DFT results

Q: What does rev-vdW-DF2 give for AlH(CH3)2 adsorbed on Al/Ni-terminated NiAl(110)?
A: The minimum adsorbate–surface Al–Ni distance is 2.54 angstrom, the shortest adsorbate-surface Al-Al bond length is 2.94 angstrom, the minimum adsorbate–surface H–Ni distance is 1.55 angstrom, the Al-C bond length of the adsorbed species is 1.99 angstrom and the Al-H bond length of the adsorbed species is 1.90 angstrom.

Q: What does r2SCAN+rVV10 give for AlEt3 adsorbed on bare Ni(111) (adsorbed as the whole molecule, 1.20 per square nanometre) (remark: at best metastable, as a reacted form is lower in r2SCAN+rVV10)?
A: The shortest Al-Ni bond length between adsorbate and surface is 2.36 angstrom, the shortest C-Ni bond length between adsorbate and surface is 2.09 angstrom, the largest change in Al–C bond distance upon adsorption is 0.293 angstrom and the largest change in C–H bond distance upon adsorption is 0.013 angstrom.